DFT results

diffusion of F on interstitial sites along the (101) twin boundary in NiSi of MnP type
functional: DFT (PBEsol)
remark: not checked against measurements; some host atoms leave their sites in the lowest form
E_segr vs the same defect in bulk NiSi (<0 = bound): -2.34 eV